Computed values

1. dissociation of adsorbed TiI4 into adsorbed TiI3 and I on the N/Ti-terminated TiN(100) surface: optB88-vdW//rev-vdW-DF2 (remark: the same calculation in rev-vdW-DF2 missed its lab check; an adsorbed state has a lower form, perhaps behind a barrier; DFT didn't follow the whole path) activation energy from the adsorbed reactant 0.04 eV
2. reaction MoHCp(CO)3* → MoH(cyclo[CCHCHCHCH])(CO)3* + H* on Mo(110): optB88-vdW//rev-vdW-DF2 (remark: the same calculation in rev-vdW-DF2 missed its lab check; a much lower path may exist; it probably has a faster way to split) activation energy from the adsorbed reactant 1.82 eV, apparent activation barrier, referenced to the gas-phase reactant -3.42 eV
3. I-elimination step cyclo[CH(SiI3)CHCHCHCH]* → cyclo[CH(SiI2)CHCHCHCH]* + I* on a NiSi(111) slab with Ni/Si termination: rev-vdW-DF2 (remark: this method missed its lab check) activation energy from the adsorbed reactant 0.34 eV, apparent activation barrier, referenced to the gas-phase reactant -1.79 eV
4. elementary step cyclo[C(C(CH2)2)CH(O)CHC(CH2)CHCH]* -> cyclo[C(C(CH2)2)CH(O)CHC(CH)CHCH]* + H* on the Ru(0001) surface: rev-vdW-DF2 (remark: this method missed its lab check) activation energy from the adsorbed reactant 1.01 eV